DFT results

| compound | symmetry | case | method | remark | low-field Hall coefficient R$_{0}$ for H ∥ a at T = 295 K [×10⁻¹⁰ m³/C] | low-field ordinary R$_{H}$ (295 K, H ∥ c) [×10⁻¹⁰ m³/C] | direction-averaged ordinary low-field Hall coefficient R$_{H}$ at 295 K (negative for electrons) [×10⁻¹⁰ m³/C] |
|---|---|---|---|---|---|---|---|
| tetragonal Pd$_{3}$As | No. 82 | after r2SCAN structural relaxation | PBEsol + Boltzmann transport with a constant mean free path | the same calculation in r2SCAN missed its lab check; the mean Hall coefficient's sign depends on the scattering that is assumed; so anisotropic that a polycrystal's value can lie far from the mean | -0.262 | -3.90 | -1.48 |
| Pt5CdAs | P4/mmm | r2SCAN structure | r2SCAN + Boltzmann transport with a constant relaxation time | this method missed its lab check on Hall coefficients for a constant mean free path | 2.90 | 1.33 | 2.38 |